## LiBaOH in P4/nmm
r2SCAN+D4 results
formation energy: -1.70 eV/atom

## Ti-Nb-Co-Pd compound Ti6Nb4CoPd in I4/mmm, +1.5% biaxial strain in the (110) plane, other dimensions held
DFT-PBEsol results
density of states within about 0.4 eV of the Fermi level: 1.309 states/eV per atom
energy relative to the unstrained cell: 6.923 meV/atom
mean in-plane stress, positive in tension: 4.468 GPa